{"formula": "MgO", "sg": "Fm-3m", "case": "Ga on Mg's site next to interstitial H, in its lowest form at each charge", "xc": "HSE06", "remark": "it may have changed its form; not checked against measurements", "thermodynamic transition level 0/-2 above the valence band edge for +2% biaxial strain on (001), in the most stable defect orientation [eV]": 6.022}